{"compound": "Na2Si2S5", "space_group": "Cmcm", "method": "HSE06, without spin-orbit coupling", "calculated photodiode band gap [eV]": 4.50}
{"compound": "Cu2ZnSiSeS3", "space_group": "Cm", "method": "r²SCAN+rVV10", "maximum acousto-optic figure of merit M2 for longitudinal waves [10⁻¹⁵ s³/kg]": 5.65, "maximum Brillouin figure of merit n⁷p²/(ρv) [10⁻⁹ m² s/kg]": 333, "pressure dependence of the mean index of refraction d⟨n⟩/dP [10⁻³ per GPa]": 0.26, "maximum stress-optic coefficient [per TPa]": 31.12}